DFT results

[PBE] hexagonal AlNiZr (P-62m), (10-10) face, 17.9 Å thin film: work function = 3.69 eV
[PBEsol] Pt2Mo-type Ni2Mo (Immm), (001) face, 7.6 Å thin film: work function = 5.26 eV
[PBEsol] Sb2POCl (P4/nmm), (100) surface, 5.8 Å film: work function = 4.36 eV
[r²SCAN] alpha-Ti (P63/mmc), (0001) surface, 18.6 Å film: work function = 4.55 eV; vs expt.: work function 4.45 eV (hcp, (0001) face)
[PBE] Cu (Fm-3m), (110) surface, 8.7 Å film: work function = 4.06 eV; vs expt.: work function 4.48 eV (fcc, single crystal, (110) face, photoemission)
[PBEsol] TaSi2, (0001)-oriented film, ~9 Å thick, outermost Si replaced by Sn: work function = 4.18 eV
[WC] orthorhombic IrCoHfSi2 (Cmme), (110) face, 9.5 Å thin film (remark: doubtful): work function = 4.74 eV
[PBEsol] tetragonal GaCo3Fe2 (P4/mmm), (110) face, 6.0 Å thin film: work function = 4.93 eV
[PBEsol] rhombohedral Bi3Pt2Sb (R-3), (0001) face, 7.9 Å thin film: work function = 4.14 eV
[PBEsol] B20 BeAu, (001) face, 9.3 Å thin film: work function = 4.82 eV
[LDA] hexagonal NbSe2 (P63/mmc), isolated sheet, 1L: work function = 5.19 eV
[PBE] TaCu (R-3m), (10-10) surface, 4.0 Å film: work function = 4.15 eV